{"compound": "Al2 C2 W1", "space_group": "P63/mmc", "method": "HSE06", "enthalpy of formation [eV atom⁻¹]": 0.01}
{"compound": "N2 Ni1 W1", "space_group": "P63/mmc", "method": "r2SCAN", "enthalpy of formation [eV atom⁻¹]": -0.32}